Computed values

[r²SCAN] Si at the coincidence interface of Mo(110) with Ti(0001), most stable site, one solute atom per 1.05 nm², matched at 15:14 surface cells, rotated by 0.4°, Ti strained by 1.4% and -0.6% (remark: an idealized interface, with no sites tried inside the Ti; the partner has distorted): shortest Si-Ti distance from the solute = 2.54 Å, shortest Si-Mo distance from the solute = 2.59 Å, Voronoi atomic volume of segregated Si = 14.9 Å3